DFT results

NiTl3Tm8 (P6_3mc) was studied in DFT (PBE), where its formation energy per atom equals -0.3 eV per atom.